Compound  Symmetry  Method  N(E) within ~0.2 eV of EF [states/eV per atom]
Sc2IrAgAl4  Amm2  r2SCAN  0.403